crystal & space group & case & method & remark & result & experiment \\
\hline
paraelectric antimony sulphoiodide & - & - & r2SCAN+rVV10 & - & mass density 5.17 g/cm^3; formation energy with respect to competing phases -39 meV per atom; crystal binding energy relative to isolated atoms 2.82 eV atom⁻¹ & density 5.33 g/cm³ (308 K, X-ray) \\
rhombohedral ordered Cd$_{0.8}$Zn$_{0.2}$O & R3m & Na interstitial defect & r2SCAN meta-GGA & may include the filling of a band & insertion voltage for a single Na atom 1.41 V & - \\
römerite (Fe$_3$(SO$_4$)$_4$·14H$_2$O) & - & - & r2SCAN+rVV10 & - & enthalpy of formation -1.3 eV atom⁻¹ & - \\
Sr(SCN)2 & C2/c & (100) surface & DD-RSH-CAM, as a correction to r2SCAN & - & electron affinity (EA) from the DD-RSH-CAM hybrid functional 1.55 eV; DD-RSH-CAM ionization potential of the most stable surface 8.13 eV & - \\
monoclinic AgHgBr$_3$(111) slab & C2/m & - & r2SCAN+D4 & perhaps lowered by a distortion & E$_{surf}$ 0.2 J m-2 & - \\
monoclinic Pd$_{16}$B$_3$(20$\bar{1}$) slab & C2/c & - & r2SCAN meta-GGA & - & work function 4.6 eV & - \\
trirutile Cr$_2$WO$_6$ & - & - & r2SCAN+U & - & calculated min. direct gap 2.01 eV & - \\
β-lithium aluminide(110) slab & Fd$\bar{3}$m & - & r2SCAN meta-GGA & - & work function 4.1 eV & - \\
orthorhombic Ba$_2$BiFeSe$_5$ & Pnma & - & r2SCAN+rVV10 & - & mass density 5.85 g/cm^3; formation energy with respect to competing phases -23 meV per atom; crystal binding energy relative to isolated atoms 4.18 eV atom⁻¹ & - \\
triclinic Ti$_4$Nb$_3$Mo$_2$($\bar{2}$11) slab & P$\bar{1}$ & - & DFT (PBEsol) & - & E$_{surf}$ 2.3 J m-2 & - \\
NiHf2N2 & I4/mmm & (110) surface & r2SCAN meta-GGA & on (110), next to Hf and Ni & r2SCAN dissociative adsorption energy of H$_2$ (adjacent fragments) -0.83 eV & - \\
CaPdAl & Pbcm & - & r2SCAN meta-GGA & - & average volume per atom 21 Å^3/atom & - \\
rhombohedral Ti$_8$Sb & R$\bar{3}$ & - & r2SCAN meta-GGA & - & magnetic moment 0.7 μB/atom & - \\
rhombohedral scandium orthoaluminate & R$\bar{3}$ & - & the study of doping limits (r2SCAN, against HSE06's band edges) & - & n-type dopability limit below the conduction-band minimum (CBM) 0.89 eV; p-type dopability limit above the valence band edge 1.55 eV & - \\
orthorhombic IrAl$_2$(101) slab & Pnma & - & r2SCAN meta-GGA & - & work function 4.1 eV & - \\
orthorhombic barium gallate(010) slab & Pmmn & - & r2SCAN meta-GGA & - & VBM depth below vacuum 1.9 eV & - \\
orthorhombic Hf$_3$Cu$_4$Si$_4$(121) slab & Immm & - & learned potential, on a structure that it relaxed and DFT didn't & - & adsorption energy of CO predicted by a machine-learned interatomic potential on its own optimized structure, with no DFT optimization -1.13 eV & - \\
triclinic Mg$_6$Ni(100) slab & P$\bar{1}$ & - & the study of adsorption in HSE06 (starting from r2SCAN's structures) & - & E$_{ads}$ of OH (HSE06) -1.84 eV; HSE06 ΔE$_{ads}$(Cl) -2.15 eV; HSE06-calculated ΔE_Cl* − ΔE_OH* -0.311 eV & - \\
orthorhombic Mg$_3$TeSe$_2$(010) slab & Cmc2$_1$ & - & r2SCAN+rVV10 & - & E$_{surf}$ 0.5 J m-2 & - \\
cubic ordered CdTe$_{0.25}$S$_{0.75}$ & P$\bar{4}$3m & - & r2SCAN+rVV10 & - & mass density 5.13 g/cm^3; formation energy with respect to competing phases 33 meV per atom; crystal binding energy relative to isolated atoms 2.82 eV atom⁻¹ & - \\
tetragonal TaPd$_8$ & I4/mmm & - & OFR2 & - & average volume per atom 15 Å^3/atom & - \\
monoclinic tetrafluorobenzoquinone & P2$_1$/c & As at the F position & r2SCAN+rVV10, against HSE06's band edges & - & depth of the donor charge transition level from the CBM 1.26 eV; depth of the defect's deepest level from the nearer band edge 1.26 eV & - \\
YCu6O8I & Fm-3m & - & r2SCAN meta-GGA & - & elongation of the crystal's equilibrium form 1; flatness of the crystal's equilibrium form 1; mean specific surface energy of the Wulff polyhedron 0.797 J m-2; formation energy E$_f$ of 5 nm NPs -1.137 eV atom⁻¹ & - \\
trigonal Ca$_4$Bi$_2$O$_9$(10$\bar{1}$2) slab & P$\bar{3}$c1 & - & r2SCAN meta-GGA & - & E$_{surf}$ 1.0 J m-2 & - \\